formula & case & functional & remark & adsorption energy (negative if bound) [eV] \\
\hline
adsorbed GeI$_4$ on alpha-cristobalite SiO$_2$(101), 4.9 single SiOH/nm² & adsorbed without dissociation, 0.61/nm² & rev-vdW-DF2//r2SCAN+rVV10 & the same calculation in r2SCAN+rVV10 missed its lab check & -0.57 \\